DFT results

According to DFT-HSE06, the (010) surface of V3C (space group Pnma) (13.1 Å film) has a calculated Eg of 0.00 eV.
According to HISS, trigonal LaAu2AgAl2 (space group No. 164) has a calculated Eg of 0.00 eV.
According to r²SCAN+rVV10, orthorhombic SnSeCNF (space group No. 62) has a calculated Eg of 2.73 eV.
According to DFT-PBEsol, monoclinic In8N2As4BiSb (space group No. 8) has a calculated Eg of 0.00 eV.